DFT results

Q: What does B2GP-PLYP-D3(BJ)//ωB97X-D3(BJ) give for the gas-phase dissociation TiCl3(NH3) → TiCl3 + NH3 (remark: not checked against measurements)?
A: The energy required to break the bond at T = 0 K is 1.28 eV.

Task: estimate the binary-encounter-Bethe (BEB) theory on Hartree-Fock orbitals with an ωB97M-V threshold result for gaseous TaCl5(NMe3) (name: pentachloro(trimethylamine)tantalum) (remark: not checked against measurements; Hartree-Fock's electronic state may differ from DFT's).
Answer: Maxwellian EII rate coefficient at kT_e = 2 eV 3.6e-16 m³/s, Maxwellian EII rate coefficient at kT_e = 3 eV 3.9e-15 m³/s, Maxwellian EII rate coefficient at kT_e = 5 eV 3.1e-14 m³/s and Maxwellian EII rate coefficient at kT_e = 10 eV 1.8e-13 m³/s

Task: estimate the r2SCAN result for Mn diffusing by the vacancy mechanism in cubic AlRu in #221 (Ru-site substitutional–vacancy pair, vacancy also on the Ru site) (remark: not checked against measurements; an upper bound; activation energies built on it missed their lab check).
Answer: activation energy for migration in three dimensions 2.24 eV and highest saddle-point energy for solute jumps, relative to the most stable solute–vacancy pair 2.12 eV

Q: What does rev-vdW-DF2 give for an ordered monolayer of the thiol C8H18S (R-SH → RS* + H*, R = octyl, H* on a surface anion) on bare Cu2O(111) (remark: not checked against measurements; a non-stoichiometric surface may be more stable; a small difference, which magnifies errors; at one density or more, the molecules pull a cation off the surface, and may etch it; at one density or more, includes a rearrangement of the surface)?
A: The energy change per molecule added on taking the packing density from 3.23 to 4.84 per nm² (negative if energy is released) is -2.2 eV.

Q: What does r2SCAN-D4/SMD//B3LYP-D4 with 12 explicit outer waters give for the reaction [Ca(OH)(H2O)6]⁺(aq) ⇌ [Ca(OH)2(H2O)5](aq) + H⁺(aq) (remark: the same calculation in ωB97M-V/SMD missed its lab check; the method's mean absolute error on like measurements is 2.6 log units)?
A: The acid dissociation constant (pKa) at 25 °C is 11.0.

Task: estimate the vdW-DF2 result for Ta(NMe2)5 adsorbed on bare Rh(111) (not dissociated, surface concentration 1.01E14 cm-2) (remark: the same calculation in r2SCAN+rVV10 missed its lab check; at best metastable, as a reacted form is lower in r2SCAN+rVV10).
Answer: ΔE_ads (negative means binding) -0.22 eV

Q: What does r2SCAN+rVV10//rev-vdW-DF2 give for the reaction Ru(EtCp)2* → Ru(cyclo[C(CHCH3)CHCHCHCH])(EtCp)* + H* on Ru(0001) precovered with 5.0 H per nm² (surface cell area 1.59 nm²) (remark: the same calculation in rev-vdW-DF2 missed its lab check on clean surfaces' barriers; the search may have missed a lower arrangement of the layer)?
A: The forward activation barrier from the adsorbed reactant is 0.46 eV and the ΔETS relative to the clean surface (gas-phase reference for both) is 0.12 eV.

Task: estimate the ωB97X-D3(BJ) result for gaseous (SiMe2OMe)2O (name: 1,3-dimethoxytetramethyldisiloxane).
Answer: distance between bonded carbon and hydrogen atoms 1.101 Å, distance between bonded carbon and oxygen atoms 1.416 Å, Si-O bond length (min.) 1.638 Å, longest Si–O bond distance 1.648 Å, Si-C bond length (min.) 1.852 Å and longest Si–C bond distance 1.864 Å

Task: estimate the r2SCAN result for an O atom (bonded to 3 In and 1 Zn at 1.89 to 2.44 Å) in amorphous In-Ga-Zn oxide (In:Ga:Zn = 3:2:1) (defect-free, quenched sample 2) (remark: such values missed their lab check; a learned potential made the glass).
Answer: oxygen-17 quadrupolar coupling C_Q 3.88 MHz and ηQ 0.29

Q: What does HSE06-D3//r2SCAN+rVV10 give for atomic Cl adsorbed on the clean In0.5Ga0.5As(110) surface (adsorbate surface density 0.69 × 10¹⁸ m⁻²) (remark: the same calculation in r2SCAN+rVV10 missed its lab check; the alloy is an ordered stand-in)?
A: The ΔE_ads (negative means binding) is -2.61 eV and the adsorption energy with respect to 1/2 Cl2(g) is -1.29 eV.

Task: estimate the transition-state theory on r2SCAN+rVV10 result for the reaction O-H* + MoCl5 → O-MoCl4* + HCl at a full inhibitor layer of bis(dimethylamino)dimethylsilane (bound by SiMe2(NMe2)2 + H* → SiC4H12N* + C2H7N; 1.7 per nm²) on amorphous HfO2 with 6.7 OH per 100 Å² of surface (1.19 nm² supercell, gas pressure 10 Pa) (remark: not checked against measurements; from a constrained structure, not a true saddle; one patch of a glass that a learned potential made; with estimated vibrations).
Answer: Arrhenius parameter Ea for the rate constant from the adsorbed state at 400 °C 0.17 eV, log10 A (s⁻¹), reaction from the adsorbed state, 400 °C 10.7, log k (base 10, k in s⁻¹) for the surface reaction from the adsorbed state at 400 °C 9.5 and log10 of the probability of reaction per gas-surface collision at 400 °C -2.5

Task: estimate the RPBE result for orthorhombic NiSi in #62 (MnP-type, b < a < c, uniaxial tension along [100], all other stress components relaxed) (remark: not well converged with the k-mesh, so an early peak may not be real).
Answer: σ_true (tension, ε = 3.4%) 2.83 GPa, σ_true (tension, ε = 3.8%) 2.87 GPa, σ_true (tension, ε = 5%) 3.74 GPa and σ_true (tension, ε = 7.5%) 4.98 GPa